DFT results

| Compound | Symmetry | Case | Method | Remark | Result |
|---|---|---|---|---|---|
| gas-phase reaction CoCp(CO)(PH3) → CoCp(PH3) + CO | - | - | a collision-limit estimate on CCSD(T)//PBE0-D3(BJ) | not checked against measurements; a large T1 diagnostic | log₁₀ of the upper-bound high-pressure-limit rate coefficient in s⁻¹ at 200 °C -0.8; log₁₀ of the upper-bound high-pressure-limit rate coefficient in s⁻¹ at 300 °C 2.6; log₁₀ of the upper-bound high-pressure-limit rate coefficient in s⁻¹ at 400 °C 5.0 |
| Si3Ge (P-4m2) with B on 2.08% of the Si sites (7.5×10²⁰ cm⁻³) | - | ordered alloy, periodic array of neutral dopants, site beside 4 Si, at the undoped r2SCAN lattice, site symmetry -42m, no spin-orbit coupling | HSE06 on r²SCAN geometries | not checked against measurements; another form is close in energy, and other methods may prefer it | doped-to-undoped band velocity ratio at the Fermi surface, corrected for supercell band folding 1.01; band-unfolding weight on the Fermi surface 99 %; site-projected band weight on B (Fermi surface) 1.9 %; site-projected band weight at the Fermi surface (replaced atom, before doping) 1.3 % |
| iPrOH adsorbed on hydroxylated wurtzite ZnO(10-10), with 3.0 terminal OH, 3.0 bridging OH and 3.0 H2O per nm² | - | coverage 0.75 per nm², intact | HSE06-D3//r²SCAN+rVV10 | not checked against measurements | ΔE_ads (negative means binding) -0.81 eV |
| isolated neutral Kr–Os diatomic system | - | lowest-energy state found, with respect to the isolated atoms | scalar-relativistic r²SCAN | not checked against measurements; lacks spin-orbit coupling, which matters here | pair potential V(r) at r = 1.1 Å 142.7 eV; pair potential V(r) at r = 1.2 Å 91.47 eV; pair potential V(r) at r = 1.3 Å 59.29 eV; pair potential V(r) at r = 1.4 Å 38.75 eV; pair potential V(r) at r = 1.5 Å 25.47 eV; pair potential V(r) at r = 1.6 Å 16.87 eV |
| mono-H-terminated Si(100)-(2×1) (one H bonded to each dimer atom) | - | etch step (*Si)2(*SiH)SiCl + Cl(g) → Si-Cl-Si, with the radical bridging the two atoms whose bond has parted (Cl• breaking the Si-Si dimer bond), periodic surface cell, 1.18 nm² in area | RPBE//r²SCAN+rVV10 | not checked against measurements; its electronic state is in doubt; without the halogen atom's spin-orbit coupling | energy change from the separated reactants to the product -1.01 eV |
| amorphous In-Ga oxide (In:Ga = 1:1) | - | O atom (bonded to 4 In; 3.79 Å from the defect) at interstitial H (charge +1; as a hydroxyl; nearest metals Ga at 2.5 Å, Ga at 2.7 Å, In at 2.7 Å, In at 2.7 Å and Ga at 2.8 Å) | DFT-r2SCAN | such values missed their lab check; a learned potential made the glass; the sign means little, as η is near 1 | ¹⁷O quadrupole coupling constant (C_Q) 2.60 MHz; quadrupolar asymmetry parameter η_Q 0.92 |
| cubic diamond (C) | - | interstitial Cl, q = +1, no scattering by free electrons or holes | HSE06 (partly with r²SCAN force constants) + T-matrix and Boltzmann transport | the same calculation in r2SCAN missed its lab check on dopants that give free carriers; from a small supercell, whose images affect the defect strongly | defect density required to reduce the lattice thermal conductivity by 10% at 300 K 1.3e+18 per cm³; defect density required to reduce the lattice thermal conductivity by 50% at 300 K 1.7e+19 per cm³ |
| the reaction C2H6* → C2H5* + H* on Si/Ti-terminated Ti5Si3(0001) | - | - | RPBE//rev-vdW-DF2 | its magnetic state may differ from rev-vdW-DF2's; the program warned about an electronic state | apparent activation energy relative to the gas-phase reactant 0.94 eV |
| HfSiO₄ | I4₁/amd, tetragonal | Al replacing Si, charge 0, spin 1/2, about Cs symmetry, nucleus: O with 1 Si at 1.63 Å and 2 Hf at 2.12 to 2.27 Å, 2.8 Å from the atom with the most spin, mean of 2 alike | DFT-HSE06 | a lower, rearranged state exists | ¹⁷O A-tensor eigenvalue of smallest magnitude 0.49 MHz; intermediate-magnitude principal value of the ¹⁷O hyperfine tensor 0.60 MHz; oxygen-17 hyperfine interaction tensor eigenvalue farthest from zero -9.32 MHz; A_iso^core(¹⁷O) 2.48 MHz |
| restructured clean m-HfO₂(001) after substituting 2 Cl for each of 5.7 O atoms per nm² | - | reaction O(surface) + Cl2(g) → 2 Cl(surface) + 1/2 O2(g), periodic surface cell, 1.05 nm² in area | RPBE//r²SCAN+rVV10 | not checked against measurements; a rebuilt layer, which a real surface needn't reach | mean energy change of the reaction on going from zero to this coverage -0.17 eV |
| cyclo[C(CHCH₂)CHCHCHCHCH]* + O* → cyclo[C(CHCH)CHCHCHCHCH]* + OH* on Ru(101̄1) | - | - | optB88-vdW//rev-vdW-DF2 | not checked against measurements | ΔE_rxn (species adsorbed separately) 0.39 eV |
| post-reaction complex of the ligand exchange MoF₆ + Al(CH₃)₂Cl → MoClF₅ + Al(CH₃)₂F in the gas phase | - | spin singlet | ωB97M-V//ωB97X-D3(BJ) | not checked against measurements | enthalpy relative to the separated reactants at 298 K -52.9 kJ/mol |